First-principles data

| Formula | Symmetry | System | Functional | Remark | Electronic density of states near the Fermi level (within about 0.2 eV) [states/eV per atom] |
|---|---|---|---|---|---|
| N2ScZr | R-3m | (11-20) surface plane, t_film = 9.6 Å | WC | doubtful | 0.382 |